DFT (r2SCAN) predicts that LiRaLaTeO6 in F-43m has an energy separation ΔE to the next valence band of 0.00 eV.
DFT (r2SCAN) predicts that orthorhombic MgZnGeO4 in Imma, No. 74 has an energy separation ΔE to the next valence band of 0.00 eV.